crystal; space group; functional; r2SCAN gap with SOC [eV]
B₂F₈LiTl; R3̄; r²SCAN + spin-orbit coupling; 6.06
CsO₉P₃Zn; R3; r²SCAN + spin-orbit coupling; 5.73